a-Al2O3/a-SiO2 stack, O atom (bonded to 3 Al at 1.78 to 1.80 Å; 2.3 Å from the defect's centre; 2.8 Å into the amorphous Al2O3 from the interface) at an O vacancy (charge +1; spin moment 1 μB; 2.6 Å into the amorphous Al2O3 from the interface) in a stack by PBEsol ΔSCF on HSE06 geometries (remark: atoms' shifts narrowly missed their lab check; one small model of the interface) → ΔBE(O 1s), final-state component, w.r.t. avg. BE inside defect-free a-Al2O3 -0.12 eV